Compound & System & Functional & Ionization energy [eV] \\
\hline
anti-CdCl2-type Cs$_{2}$O(11$\bar{2}$0) surface & t$_{film}$ = 10.3 Å & HSEsol & 2.78 \\